formula, symmetry, system, theory, remark, result
AgVF6 (silver vanadium fluoride), P42/mcm, positive charge carriers (holes), HSE06 with spin–orbit coupling, -, S at carrier concentration 1e+18 cm⁻³ and T = 600 K 810 μV K⁻¹; S at carrier concentration 1e+19 cm⁻³ and T = 600 K 611 μV K⁻¹; S at carrier concentration 1e+20 cm⁻³ and T = 600 K 413 μV K⁻¹; S at carrier concentration 1e+21 cm⁻³ and T = 600 K 216 μV K⁻¹
MgS (magnesium sulfide), R3m, positive charge carriers (holes), HSE06 with spin–orbit coupling, -, S at carrier concentration 1e+18 cm⁻³ and T = 600 K 756 μV K⁻¹; S at carrier concentration 1e+19 cm⁻³ and T = 600 K 559 μV K⁻¹; S at carrier concentration 1e+20 cm⁻³ and T = 600 K 364 μV K⁻¹; S at carrier concentration 1e+21 cm⁻³ and T = 600 K 191 μV K⁻¹
double perovskite Ba2HoSbO6, -, mobile electrons, r2SCAN with spin–orbit coupling, -, S at carrier concentration 1e+18 cm⁻³ and T = 600 K -473 μV K⁻¹; S at carrier concentration 1e+19 cm⁻³ and T = 600 K -279 μV K⁻¹; S at carrier concentration 1e+20 cm⁻³ and T = 600 K -126 μV K⁻¹; S at carrier concentration 1e+21 cm⁻³ and T = 600 K -71 μV K⁻¹
PbS2, I4/mcm, electrons, HSE06 with spin–orbit coupling, -, S at carrier concentration 1e+18 cm⁻³ and T = 600 K -189 μV K⁻¹; S at carrier concentration 1e+19 cm⁻³ and T = 600 K -286 μV K⁻¹; S at carrier concentration 1e+20 cm⁻³ and T = 600 K -124 μV K⁻¹
La2YScS6 (lanthanum yttrium scandium sulfide), P21/c, mobile electrons, r2SCAN with spin–orbit coupling, -, S at carrier concentration 1e+18 cm⁻³ and T = 600 K -708 μV K⁻¹; S at carrier concentration 1e+19 cm⁻³ and T = 600 K -510 μV K⁻¹; S at carrier concentration 1e+20 cm⁻³ and T = 600 K -318 μV K⁻¹; S at carrier concentration 1e+21 cm⁻³ and T = 600 K -154 μV K⁻¹
SrGa4O7, Pmn21, holes, HSE06 with spin–orbit coupling, -, S at carrier concentration 1e+18 cm⁻³ and T = 600 K 786 μV K⁻¹; S at carrier concentration 1e+19 cm⁻³ and T = 600 K 588 μV K⁻¹; S at carrier concentration 1e+20 cm⁻³ and T = 600 K 389 μV K⁻¹; S at carrier concentration 1e+21 cm⁻³ and T = 600 K 188 μV K⁻¹
8H-ZnS, -, positive charge carriers (holes), r2SCAN with spin–orbit coupling, -, S at carrier concentration 1e+18 cm⁻³ and T = 600 K 667 μV K⁻¹; S at carrier concentration 1e+19 cm⁻³ and T = 600 K 470 μV K⁻¹; S at carrier concentration 1e+20 cm⁻³ and T = 600 K 277 μV K⁻¹
LuIrSi, Pnma, holes, r2SCAN with spin–orbit coupling, "The undoped crystal's own electrons and holes change the coefficient by 10 μV/K or more up to 10²¹ per cm³ at 300 K, up to 10²¹ at 600 K and up to 10²¹ at 900 K, and the second set's often at heavier doping and lower temperature too. Those values, of which some even have their sign reversed, hang on the overlap, and on giving electrons and holes the same relaxation time. HSE06 gives these bands no gap", S at carrier concentration 1e+18 cm⁻³ and T = 600 K -10 μV K⁻¹; S at carrier concentration 1e+19 cm⁻³ and T = 600 K -10 μV K⁻¹; S at carrier concentration 1e+20 cm⁻³ and T = 600 K -10 μV K⁻¹; S at carrier concentration 1e+21 cm⁻³ and T = 600 K -9 μV K⁻¹